Relaxed structures from a DFT study of these cases:
- a 2-atom Nb cluster on β-Si3N4(10-10) with 4.5 NH2 and 4.5 NH per nm²
- a single Nb adatom on β-Si3N4(10-10) with 4.5 NH2 and 4.5 NH per nm²
- a 3-atom Nb cluster on β-Si3N4(10-10) with 4.5 NH2 and 4.5 NH per nm²
- a 4-atom Nb cluster on β-Si3N4(10-10) with 4.5 NH2 and 4.5 NH per nm²
- a 5-atom Nb cluster on β-Si3N4(10-10) with 4.5 NH2 and 4.5 NH per nm²
- a 6-atom Nb cluster on β-Si3N4(10-10) with 4.5 NH2 and 4.5 NH per nm²

They can include metastable forms and reference structures, such as a clean host or a free molecule. Learned potentials proposed many of the starting structures, and made any amorphous part.

A slab (H30N54Nb2Si36), relaxed in r2SCAN+rVV10 with the first 48 atoms held:
122
Lattice="11.5584 0 0 -1.5723 11.451 0 0 0 27.6" pbc="T T F"
H 10.956 0.417 2
H 8.768 2.326 2
H 6.58 4.234 2
H 4.391 6.142 2
H 2.203 8.051 2
H 0.014 9.96 2
H 4.838 0.961 3.159
H 2.649 2.87 3.159
H 0.461 4.778 3.159
H 9.831 6.686 3.159
H 7.642 8.595 3.159
H 5.454 10.504 3.159
Si 10.872 0.317 3.477
Si 8.683 2.225 3.477
Si 6.495 4.134 3.477
Si 4.306 6.042 3.477
Si 2.118 7.951 3.477
Si -0.071 9.859 3.477
N 5.232 0.477 3.956
N 9.247 0.663 3.975
N 3.044 2.386 3.956
N 7.058 2.571 3.975
N 0.855 4.294 3.956
N 4.87 4.48 3.975
N 10.225 6.203 3.956
N 2.681 6.388 3.975
N 8.037 8.111 3.956
N 0.493 8.297 3.975
N 5.848 10.02 3.956
N 9.863 10.205 3.975
N 0.355 1.511 4.179
N 9.725 3.42 4.179
N 7.536 5.328 4.179
N 5.348 7.237 4.179
N 3.159 9.145 4.179
N 0.971 11.054 4.179
Si 1.998 1.186 4.629
Si -0.19 3.095 4.629
Si 9.18 5.004 4.629
Si 6.991 6.912 4.629
Si 4.803 8.82 4.629
Si 2.614 10.729 4.629
Si 6.138 1.516 4.997
Si 3.95 3.425 4.997
Si 1.761 5.333 4.997
Si -0.427 7.242 4.997
Si 8.943 9.15 4.997
Si 6.754 11.059 4.997
N 7.245 0.587 5.943
N 5.061 2.498 5.933
N 2.871 4.406 5.949
N 7.869 10.141 5.948
N 0.693 6.328 5.961
N 10.064 8.237 5.958
N 2.098 1.294 6.348
N -0.097 3.183 6.353
N 9.281 5.085 6.356
N 7.111 6.997 6.355
N 4.944 8.928 6.355
N 2.759 10.86 6.361
Si 3.217 0.365 7.276
Si 1.015 2.26 7.305
Si 10.395 4.164 7.313
Si 8.216 6.068 7.316
Si 6.039 7.976 7.307
Si 3.857 9.901 7.298
Si 5.201 2.636 7.65
Si 7.371 0.734 7.667
Si 2.995 4.526 7.676
Si 0.812 6.445 7.697
Si 10.176 8.36 7.694
Si 7.981 10.274 7.676
N 8.993 0.398 8.145
N 6.829 2.31 8.081
N 4.635 4.188 8.127
N 2.445 6.082 8.19
N 0.257 8.024 8.208
N 9.603 9.932 8.172
N 4.14 1.417 8.313
N 1.97 3.294 8.289
N -0.239 5.232 8.286
N 9.117 7.155 8.294
N 2.941 8.809 8.263
N 6.909 9.079 8.304
N 0.719 10.782 8.302
N 0.119 1.234 8.365
N 9.504 3.148 8.395
N 7.325 5.049 8.402
N 5.145 6.934 8.36
N 4.737 10.974 8.366
Si 3.51 7.284 8.838
Si 1.348 9.239 8.805
Si 10.055 1.567 8.875
Si 7.862 3.46 8.86
Si 5.676 5.363 8.861
Si -0.892 11.116 8.853
H 3.525 1.9 8.977
H 5.317 10.407 8.987
H 7.191 8.698 9.198
H 1.749 3.319 9.276
H -0.262 5.072 9.283
H 9.259 6.867 9.252
Nb 2.942 11.391 10.13
N 7.686 3.114 10.515
N 5.364 5.183 10.537
N 1.549 9.449 10.517
N 10.024 1.275 10.567
N 3.332 7.293 10.555
N -0.866 10.882 10.555
H 6.853 2.597 10.816
H 5.224 4.232 10.871
H 1.356 0.051 11.043
H 9.126 1.493 10.987
H 3.606 6.399 10.953
H 3.905 8.002 11.008
H 1.994 8.649 10.965
H 0.691 9.706 11
H 9.776 10.985 10.977
H 10.754 1.725 11.105
H 8.026 3.719 11.247
H 5.929 5.69 11.205
Nb 4.79 1.042 11.922

A slab (H30N54Nb2Si36), relaxed in r2SCAN+rVV10 with the first 48 atoms held:
122
Lattice="11.5584 0 0 -1.5723 11.451 0 0 0 27.6" pbc="T T F"
H 10.956 0.417 2
H 8.768 2.326 2
H 6.58 4.234 2
H 4.391 6.142 2
H 2.203 8.051 2
H 0.014 9.96 2
H 4.838 0.961 3.159
H 2.649 2.87 3.159
H 0.461 4.778 3.159
H 9.831 6.686 3.159
H 7.642 8.595 3.159
H 5.454 10.504 3.159
Si 10.872 0.317 3.477
Si 8.683 2.225 3.477
Si 6.495 4.134 3.477
Si 4.306 6.042 3.477
Si 2.118 7.951 3.477
Si -0.071 9.859 3.477
N 5.232 0.477 3.956
N 9.247 0.663 3.975
N 3.044 2.386 3.956
N 7.058 2.571 3.975
N 0.855 4.294 3.956
N 4.87 4.48 3.975
N 10.225 6.203 3.956
N 2.681 6.388 3.975
N 8.037 8.111 3.956
N 0.493 8.297 3.975
N 5.848 10.02 3.956
N 9.863 10.205 3.975
N 0.355 1.511 4.179
N 9.725 3.42 4.179
N 7.536 5.328 4.179
N 5.348 7.237 4.179
N 3.159 9.145 4.179
N 0.971 11.054 4.179
Si 1.998 1.186 4.629
Si -0.19 3.095 4.629
Si 9.18 5.004 4.629
Si 6.991 6.912 4.629
Si 4.803 8.82 4.629
Si 2.614 10.729 4.629
Si 6.138 1.516 4.997
Si 3.95 3.425 4.997
Si 1.761 5.333 4.997
Si -0.427 7.242 4.997
Si 8.943 9.15 4.997
Si 6.754 11.059 4.997
N 7.244 0.589 5.943
N 5.065 2.506 5.941
N 2.872 4.405 5.949
N 7.869 10.14 5.948
N 0.687 6.325 5.956
N 10.065 8.236 5.961
N 2.098 1.288 6.349
N 4.949 8.932 6.35
N -0.093 3.177 6.354
N 9.282 5.078 6.355
N 7.112 6.993 6.353
N 2.762 10.86 6.361
Si 3.223 0.366 7.279
Si 1.017 2.253 7.309
Si 10.399 4.158 7.312
Si 8.22 6.064 7.314
Si 6.04 7.977 7.299
Si 3.858 9.896 7.296
Si 7.365 0.733 7.666
Si 5.201 2.657 7.664
Si 2.996 4.523 7.676
Si 0.796 6.447 7.687
Si 10.175 8.361 7.698
Si 7.981 10.267 7.676
N 8.988 0.391 8.136
N 6.828 2.311 8.092
N 4.635 4.211 8.161
N 2.421 6.077 8.167
N 0.256 8.025 8.217
N 9.604 9.933 8.177
N 4.144 1.426 8.314
N 1.973 3.289 8.288
N -0.245 5.231 8.283
N 5.131 6.934 8.329
N 9.118 7.153 8.289
N 2.947 8.792 8.253
N 6.909 9.073 8.305
N 0.73 10.778 8.306
N 0.126 1.229 8.382
N 9.522 3.135 8.402
N 7.336 5.033 8.388
N 4.737 10.969 8.364
Si 3.508 7.252 8.798
Si 1.361 9.235 8.807
Si 10.055 1.545 8.869
Si 7.88 3.451 8.856
Si 5.711 5.393 8.891
Si -0.881 11.106 8.865
H 3.533 1.894 8.992
H 5.322 10.399 8.978
H 7.16 8.702 9.212
H 1.763 3.3 9.278
H -0.332 5.125 9.282
H 9.165 6.933 9.274
Nb 2.965 11.399 10.124
N 9.989 1.183 10.546
N 7.701 3.178 10.527
N 3.373 7.109 10.51
N 1.639 9.421 10.514
N 5.736 5.36 10.602
N -0.818 10.832 10.558
H 7.019 2.49 10.861
H 6.424 4.69 10.941
H 2.837 6.345 10.892
H 2.223 8.679 10.904
H 9.069 1.114 10.957
H 9.839 10.922 11.01
H -0.144 11.425 11.048
H 4.868 5.178 11.084
H 4.187 7.295 11.079
H 0.822 9.6 11.087
H 10.617 1.665 11.176
H 8.407 3.39 11.212
Nb 4.805 1.049 11.917

A slab (H30N54Nb2Si36), relaxed in r2SCAN+rVV10 with the first 48 atoms held:
122
Lattice="11.5584 0 0 -1.5723 11.451 0 0 0 27.6" pbc="T T F"
H 10.956 0.417 2
H 8.768 2.326 2
H 6.58 4.234 2
H 4.391 6.142 2
H 2.203 8.051 2
H 0.014 9.96 2
H 4.838 0.961 3.159
H 2.649 2.87 3.159
H 0.461 4.778 3.159
H 9.831 6.686 3.159
H 7.642 8.595 3.159
H 5.454 10.504 3.159
Si 10.872 0.317 3.477
Si 8.683 2.225 3.477
Si 6.495 4.134 3.477
Si 4.306 6.042 3.477
Si 2.118 7.951 3.477
Si -0.071 9.859 3.477
N 5.232 0.477 3.956
N 9.247 0.663 3.975
N 3.044 2.386 3.956
N 7.058 2.571 3.975
N 0.855 4.294 3.956
N 4.87 4.48 3.975
N 10.225 6.203 3.956
N 2.681 6.388 3.975
N 8.037 8.111 3.956
N 0.493 8.297 3.975
N 5.848 10.02 3.956
N 9.863 10.205 3.975
N 0.355 1.511 4.179
N 9.725 3.42 4.179
N 7.536 5.328 4.179
N 5.348 7.237 4.179
N 3.159 9.145 4.179
N 0.971 11.054 4.179
Si 1.998 1.186 4.629
Si -0.19 3.095 4.629
Si 9.18 5.004 4.629
Si 6.991 6.912 4.629
Si 4.803 8.82 4.629
Si 2.614 10.729 4.629
Si 6.138 1.516 4.997
Si 3.95 3.425 4.997
Si 1.761 5.333 4.997
Si -0.427 7.242 4.997
Si 8.943 9.15 4.997
Si 6.754 11.059 4.997
N 0.687 6.324 5.944
N 7.249 0.599 5.951
N 5.065 2.506 5.953
N 2.872 4.411 5.955
N 10.054 8.239 5.953
N 7.87 10.142 5.952
N -0.047 3.204 6.342
N 9.292 5.104 6.344
N 2.135 1.28 6.354
N 7.101 6.991 6.359
N 4.915 8.892 6.361
N 2.741 10.8 6.355
Si 3.232 0.321 7.294
Si 1.047 2.269 7.274
Si 10.404 4.164 7.283
Si 8.222 6.073 7.306
Si 6.027 7.968 7.314
Si 3.841 9.867 7.317
Si 7.357 0.705 7.683
Si 5.18 2.616 7.681
Si 2.968 4.526 7.69
Si 0.775 6.418 7.68
Si 10.166 8.342 7.685
Si 7.974 10.247 7.687
N 8.981 0.354 8.17
N 6.792 2.272 8.201
N 9.439 3.072 8.193
N 4.605 4.183 8.166
N 2.415 6.092 8.156
N 0.237 7.999 8.157
N 9.609 9.919 8.203
N 0.12 1.219 8.3
N 4.112 1.409 8.306
N -0.238 5.194 8.278
N 9.121 7.133 8.317
N 6.937 9.03 8.313
N 0.745 10.725 8.311
N 4.732 10.951 8.303
N 1.993 3.247 8.378
N 7.307 5.034 8.359
N 5.128 6.934 8.387
N 2.946 8.832 8.387
H 2.708 2.59 8.741
Si 10.029 1.573 8.825
Si 7.893 3.474 8.81
Si 5.677 5.355 8.846
Si -0.857 11.116 8.819
Si 3.486 7.251 8.855
Si 1.307 9.173 8.85
H 9.481 6.672 9.147
H 7.313 8.569 9.131
H 4.428 0.989 9.172
H 5.026 10.555 9.186
H -0.119 4.838 9.259
Nb 0.645 2.397 10.404
N 10.087 1.534 10.526
N -0.706 11.273 10.542
N 8.044 3.436 10.56
N 5.635 5.08 10.552
N 3.322 7.055 10.558
N 1.225 9.103 10.575
H 7.945 2.493 10.927
H 4.754 4.772 10.941
H 2.746 6.299 10.901
H 0.39 8.662 10.942
H 0.114 10.797 10.917
H 9.721 0.738 11.049
H 7.285 3.988 10.958
H 2.019 8.591 10.951
H -1.5 11.134 11.15
H 6.044 5.78 11.156
H 4.102 7.225 11.172
Nb 10.39 3.509 11.399
H 0.619 3.314 12.091

A slab (H30N54Nb2Si36, net moment 2 μB), relaxed in PBEsol with the first 48 atoms held:
122
Lattice="11.5584 0 0 -1.5723 11.451 0 0 0 27.6" pbc="T T F"
H 10.956 0.417 2
H 8.768 2.326 2
H 6.58 4.234 2
H 4.391 6.142 2
H 2.203 8.051 2
H 0.014 9.96 2
H 4.838 0.961 3.159
H 2.649 2.87 3.159
H 0.461 4.778 3.159
H 9.831 6.686 3.159
H 7.642 8.595 3.159
H 5.454 10.504 3.159
Si 10.872 0.317 3.477
Si 8.683 2.225 3.477
Si 6.495 4.134 3.477
Si 4.306 6.042 3.477
Si 2.118 7.951 3.477
Si -0.071 9.859 3.477
N 5.232 0.477 3.956
N 9.247 0.663 3.975
N 3.044 2.386 3.956
N 7.058 2.571 3.975
N 0.855 4.294 3.956
N 4.87 4.48 3.975
N 10.225 6.203 3.956
N 2.681 6.388 3.975
N 8.037 8.111 3.956
N 0.493 8.297 3.975
N 5.848 10.02 3.956
N 9.863 10.205 3.975
N 0.355 1.511 4.179
N 9.725 3.42 4.179
N 7.536 5.328 4.179
N 5.348 7.237 4.179
N 3.159 9.145 4.179
N 0.971 11.054 4.179
Si 1.998 1.186 4.629
Si -0.19 3.095 4.629
Si 9.18 5.004 4.629
Si 6.991 6.912 4.629
Si 4.803 8.82 4.629
Si 2.614 10.729 4.629
Si 6.138 1.516 4.997
Si 3.95 3.425 4.997
Si 1.761 5.333 4.997
Si -0.427 7.242 4.997
Si 8.943 9.15 4.997
Si 6.754 11.059 4.997
N 0.685 6.325 5.949
N 10.062 8.236 5.942
N 7.867 10.134 5.942
N 7.251 0.595 5.958
N 5.073 2.514 5.964
N 2.881 4.419 5.957
N 2.106 1.27 6.364
N -0.065 3.183 6.363
N 9.315 5.108 6.364
N 7.135 7.04 6.37
N 4.918 8.922 6.359
N 2.719 10.816 6.361
Si 3.236 0.362 7.325
Si 1.052 2.267 7.33
Si 10.426 4.17 7.319
Si 8.232 6.091 7.316
Si 6.038 8.002 7.316
Si 3.845 9.902 7.32
Si 7.38 0.73 7.69
Si 5.205 2.654 7.704
Si 3.013 4.557 7.692
Si 0.821 6.473 7.675
Si 10.206 8.385 7.662
Si 8.004 10.288 7.66
N 9.026 0.395 8.142
N 0.27 8.056 8.147
N 9.649 9.963 8.096
N 6.843 2.299 8.205
N 4.65 4.233 8.201
N 2.442 6.135 8.151
N 4.149 1.44 8.305
N 1.94 3.363 8.317
N 7.327 5.038 8.337
N -0.265 5.285 8.329
N 7.006 9.031 8.34
N 4.793 10.943 8.305
N 0.163 1.254 8.441
N 9.539 3.141 8.397
N 5.116 6.977 8.356
N 9.186 7.131 8.367
N 2.957 8.884 8.408
N 0.776 10.803 8.432
H 9.86 6.468 8.817
Si 10.065 1.566 8.89
Si 7.9 3.502 8.889
Si 5.729 5.443 8.876
Si 3.5 7.301 8.884
Si 1.331 9.217 8.906
Si -0.87 11.112 8.888
H 2.161 3.013 9.249
H 0.088 4.848 9.184
H 6.461 9.317 9.19
H 4.223 1.195 9.291
H 4.705 10.836 9.317
Nb 8.172 8.147 10.232
N 9.735 1.364 10.572
N 7.74 3.517 10.612
N 5.727 5.414 10.627
N 3.428 6.986 10.578
N 1.278 8.925 10.606
N -1.033 10.748 10.562
H 9.509 0.407 10.867
H 2.488 7.179 10.95
H 9.624 10.347 10.88
H 8.161 2.67 11.019
H 8.2 4.344 11.024
H 6.203 4.546 10.955
H 4.762 5.49 10.988
H 0.378 9.226 11.004
H 4.112 7.527 11.142
H 2.037 9.356 11.137
H 10.356 1.797 11.256
H -0.652 11.374 11.271
Nb 6.769 7.269 11.517

A slab (H30N54Nb2Si36, net moment 2 μB), relaxed in rev-vdW-DF2 with the first 48 atoms held:
122
Lattice="11.5584 0 0 -1.5723 11.451 0 0 0 27.6" pbc="T T F"
H 10.956 0.417 2
H 8.768 2.326 2
H 6.58 4.234 2
H 4.391 6.142 2
H 2.203 8.051 2
H 0.014 9.96 2
H 4.838 0.961 3.159
H 2.649 2.87 3.159
H 0.461 4.778 3.159
H 9.831 6.686 3.159
H 7.642 8.595 3.159
H 5.454 10.504 3.159
Si 10.872 0.317 3.477
Si 8.683 2.225 3.477
Si 6.495 4.134 3.477
Si 4.306 6.042 3.477
Si 2.118 7.951 3.477
Si -0.071 9.859 3.477
N 5.232 0.477 3.956
N 9.247 0.663 3.975
N 3.044 2.386 3.956
N 7.058 2.571 3.975
N 0.855 4.294 3.956
N 4.87 4.48 3.975
N 10.225 6.203 3.956
N 2.681 6.388 3.975
N 8.037 8.111 3.956
N 0.493 8.297 3.975
N 5.848 10.02 3.956
N 9.863 10.205 3.975
N 0.355 1.511 4.179
N 9.725 3.42 4.179
N 7.536 5.328 4.179
N 5.348 7.237 4.179
N 3.159 9.145 4.179
N 0.971 11.054 4.179
Si 1.998 1.186 4.629
Si -0.19 3.095 4.629
Si 9.18 5.004 4.629
Si 6.991 6.912 4.629
Si 4.803 8.82 4.629
Si 2.614 10.729 4.629
Si 6.138 1.516 4.997
Si 3.95 3.425 4.997
Si 1.761 5.333 4.997
Si -0.427 7.242 4.997
Si 8.943 9.15 4.997
Si 6.754 11.059 4.997
N 10.058 8.232 5.947
N 7.866 10.132 5.944
N 7.25 0.592 5.96
N 5.071 2.511 5.968
N 2.879 4.416 5.962
N 0.682 6.323 5.955
N 2.101 1.268 6.367
N -0.073 3.181 6.366
N 9.308 5.103 6.37
N 7.134 7.042 6.377
N 4.915 8.923 6.365
N 2.713 10.814 6.364
Si 3.231 0.36 7.333
Si 1.047 2.266 7.336
Si 10.422 4.169 7.33
Si 8.232 6.09 7.328
Si 6.034 8 7.326
Si 3.839 9.902 7.328
Si 7.383 0.736 7.693
Si 5.207 2.655 7.71
Si 3.015 4.559 7.7
Si 0.82 6.473 7.685
Si 10.208 8.39 7.669
Si 8.009 10.293 7.662
N 9.029 0.4 8.142
N 9.652 9.97 8.101
N 6.847 2.304 8.207
N 4.654 4.235 8.206
N 2.445 6.138 8.161
N 0.271 8.059 8.157
N 4.157 1.434 8.309
N 1.946 3.358 8.318
N -0.261 5.281 8.331
N 4.794 10.944 8.314
N 9.54 3.146 8.422
N 7.333 5.047 8.371
N 5.12 6.978 8.377
N 9.163 7.156 8.377
N 2.957 8.89 8.428
N 6.988 9.049 8.36
N 0.163 1.258 8.455
N 0.777 10.807 8.451
Si 10.066 1.566 8.906
Si 7.9 3.502 8.912
Si 5.727 5.441 8.898
H 9.783 6.523 8.916
Si 3.501 7.303 8.898
Si 1.329 9.219 8.927
Si -0.87 11.117 8.905
H 6.369 9.438 9.095
H 0.02 4.895 9.234
H 4.154 1.254 9.312
H 2.093 3.066 9.283
H 4.598 10.939 9.316
Nb 8.13 8.178 10.312
N 9.739 1.339 10.587
N 7.719 3.481 10.635
N 3.428 6.988 10.596
N 1.273 8.915 10.626
N -1.02 10.762 10.582
N 5.708 5.398 10.654
H 9.498 0.388 10.884
H 9.644 10.398 10.942
H 8.094 2.616 11.042
H 6.132 4.516 10.995
H 4.746 5.511 11.005
H 2.483 7.117 10.972
H 0.373 9.168 11.043
H 8.187 4.281 11.086
H 4.078 7.551 11.168
H 2.027 9.329 11.177
H 10.345 1.774 11.282
H -0.57 11.357 11.278
Nb 6.843 7.183 11.655

A slab (H30N54Nb2Si36, net moment 2 μB), relaxed in PBEsol with the first 48 atoms held:
122
Lattice="11.5584 0 0 -1.5723 11.451 0 0 0 27.6" pbc="T T F"
H 10.956 0.417 2
H 8.768 2.326 2
H 6.58 4.234 2
H 4.391 6.142 2
H 2.203 8.051 2
H 0.014 9.96 2
H 4.838 0.961 3.159
H 2.649 2.87 3.159
H 0.461 4.778 3.159
H 9.831 6.686 3.159
H 7.642 8.595 3.159
H 5.454 10.504 3.159
Si 10.872 0.317 3.477
Si 8.683 2.225 3.477
Si 6.495 4.134 3.477
Si 4.306 6.042 3.477
Si 2.118 7.951 3.477
Si -0.071 9.859 3.477
N 5.232 0.477 3.956
N 9.247 0.663 3.975
N 3.044 2.386 3.956
N 7.058 2.571 3.975
N 0.855 4.294 3.956
N 4.87 4.48 3.975
N 10.225 6.203 3.956
N 2.681 6.388 3.975
N 8.037 8.111 3.956
N 0.493 8.297 3.975
N 5.848 10.02 3.956
N 9.863 10.205 3.975
N 0.355 1.511 4.179
N 9.725 3.42 4.179
N 7.536 5.328 4.179
N 5.348 7.237 4.179
N 3.159 9.145 4.179
N 0.971 11.054 4.179
Si 1.998 1.186 4.629
Si -0.19 3.095 4.629
Si 9.18 5.004 4.629
Si 6.991 6.912 4.629
Si 4.803 8.82 4.629
Si 2.614 10.729 4.629
Si 6.138 1.516 4.997
Si 3.95 3.425 4.997
Si 1.761 5.333 4.997
Si -0.427 7.242 4.997
Si 8.943 9.15 4.997
Si 6.754 11.059 4.997
N 7.248 0.591 5.95
N 5.064 2.501 5.939
N 2.872 4.408 5.959
N 0.696 6.331 5.969
N 10.067 8.241 5.966
N 7.873 10.145 5.955
N 2.102 1.297 6.35
N -0.095 3.184 6.359
N 9.281 5.084 6.363
N 7.116 6.998 6.362
N 4.952 8.934 6.36
N 2.765 10.864 6.362
Si 3.226 0.368 7.283
Si 1.022 2.263 7.315
Si 10.402 4.169 7.326
Si 8.224 6.074 7.332
Si 6.046 7.983 7.318
Si 3.863 9.912 7.312
Si 7.377 0.741 7.678
Si 5.207 2.643 7.659
Si 2.999 4.529 7.691
Si 0.819 6.455 7.711
Si 10.185 8.368 7.708
Si 7.987 10.282 7.687
N 6.837 2.319 8.094
N 4.643 4.195 8.143
N 9.001 0.408 8.16
N 2.449 6.084 8.22
N 0.265 8.034 8.231
N 9.606 9.937 8.199
N 4.15 1.419 8.329
N 1.981 3.288 8.311
N -0.239 5.243 8.307
N 9.116 7.167 8.321
N 2.953 8.805 8.27
N 6.906 9.091 8.335
N 0.717 10.791 8.31
N 0.127 1.244 8.389
N 9.515 3.16 8.43
N 7.339 5.059 8.442
N 5.158 6.94 8.384
N 4.752 10.973 8.397
Si 1.365 9.255 8.821
Si 10.064 1.573 8.905
Si 7.868 3.463 8.894
Si 5.683 5.367 8.892
Si 3.52 7.288 8.866
H 5.394 10.366 8.944
Si -0.886 11.125 8.885
H 3.526 1.908 9.003
H 7.266 8.651 9.184
H 1.789 3.278 9.314
H -0.205 5.029 9.302
H 9.33 6.819 9.255
Nb 2.943 11.369 10.054
N 7.68 3.076 10.55
N 1.58 9.482 10.537
N 10.028 1.272 10.603
N 5.343 5.178 10.572
N 3.35 7.321 10.592
N -0.831 10.908 10.596
H 6.816 2.56 10.818
H 5.174 4.21 10.888
H 1.43 0.093 11.038
H 9.111 1.523 10.997
H 3.674 6.423 10.981
H 3.937 8.05 11.017
H 2.034 8.659 10.973
H 0.702 9.741 11.014
H 9.808 11.065 11.027
H 10.754 1.756 11.136
H 7.986 3.694 11.299
H 5.935 5.656 11.252
Nb 4.761 1.045 11.836

A slab (H30N54Nb2Si36, net moment 2 μB), relaxed in rev-vdW-DF2 with the first 48 atoms held:
122
Lattice="11.5584 0 0 -1.5723 11.451 0 0 0 27.6" pbc="T T F"
H 10.956 0.417 2
H 8.768 2.326 2
H 6.58 4.234 2
H 4.391 6.142 2
H 2.203 8.051 2
H 0.014 9.96 2
H 4.838 0.961 3.159
H 2.649 2.87 3.159
H 0.461 4.778 3.159
H 9.831 6.686 3.159
H 7.642 8.595 3.159
H 5.454 10.504 3.159
Si 10.872 0.317 3.477
Si 8.683 2.225 3.477
Si 6.495 4.134 3.477
Si 4.306 6.042 3.477
Si 2.118 7.951 3.477
Si -0.071 9.859 3.477
N 5.232 0.477 3.956
N 9.247 0.663 3.975
N 3.044 2.386 3.956
N 7.058 2.571 3.975
N 0.855 4.294 3.956
N 4.87 4.48 3.975
N 10.225 6.203 3.956
N 2.681 6.388 3.975
N 8.037 8.111 3.956
N 0.493 8.297 3.975
N 5.848 10.02 3.956
N 9.863 10.205 3.975
N 0.355 1.511 4.179
N 9.725 3.42 4.179
N 7.536 5.328 4.179
N 5.348 7.237 4.179
N 3.159 9.145 4.179
N 0.971 11.054 4.179
Si 1.998 1.186 4.629
Si -0.19 3.095 4.629
Si 9.18 5.004 4.629
Si 6.991 6.912 4.629
Si 4.803 8.82 4.629
Si 2.614 10.729 4.629
Si 6.138 1.516 4.997
Si 3.95 3.425 4.997
Si 1.761 5.333 4.997
Si -0.427 7.242 4.997
Si 8.943 9.15 4.997
Si 6.754 11.059 4.997
N 5.063 2.499 5.943
N 7.247 0.59 5.953
N 2.872 4.407 5.96
N 0.695 6.33 5.972
N 10.065 8.238 5.97
N 7.869 10.142 5.959
N 2.1 1.298 6.357
N -0.098 3.183 6.363
N 9.276 5.082 6.366
N 7.107 6.993 6.365
N 4.943 8.926 6.364
N 2.761 10.861 6.369
Si 3.224 0.37 7.296
Si 1.019 2.265 7.325
Si 10.398 4.17 7.333
Si 8.22 6.074 7.337
Si 6.043 7.981 7.328
Si 3.863 9.909 7.319
Si 7.383 0.747 7.683
Si 5.209 2.647 7.667
Si 3.003 4.537 7.695
Si 0.821 6.458 7.718
Si 10.187 8.37 7.715
Si 7.989 10.284 7.695
N 6.841 2.326 8.101
N 4.649 4.203 8.144
N 9.007 0.414 8.168
N 2.456 6.095 8.218
N 0.27 8.039 8.24
N 9.612 9.943 8.2
N 4.144 1.428 8.348
N 1.982 3.296 8.319
N -0.23 5.238 8.312
N 9.124 7.163 8.32
N 2.958 8.822 8.309
N 6.91 9.09 8.333
N 0.723 10.796 8.336
N 0.131 1.252 8.413
N 9.515 3.165 8.445
N 5.159 6.949 8.412
N 4.744 10.987 8.394
N 7.338 5.066 8.455
Si 10.064 1.579 8.927
Si 7.869 3.471 8.911
Si 5.683 5.372 8.911
Si 3.519 7.294 8.889
Si 1.362 9.258 8.853
Si -0.886 11.128 8.9
H 3.495 1.935 8.977
H 5.333 10.413 9.019
H 7.183 8.712 9.241
H 1.73 3.345 9.308
H -0.284 5.1 9.32
H 9.235 6.894 9.296
Nb 2.951 11.401 10.142
N 10.017 1.27 10.625
N 7.679 3.097 10.57
N 5.345 5.169 10.591
N 3.326 7.295 10.616
N 1.563 9.479 10.577
N -0.865 10.885 10.612
H 6.827 2.582 10.857
H 5.179 4.207 10.914
H 9.104 1.494 11.033
H 3.589 6.385 11.009
H 2.01 8.663 11.021
H 9.764 10.983 11.03
H 1.353 0.076 11.098
H 3.921 7.995 11.078
H 0.688 9.725 11.055
H 10.743 1.734 11.176
H 8.005 3.711 11.314
H 5.915 5.662 11.278
Nb 4.789 1.065 11.941
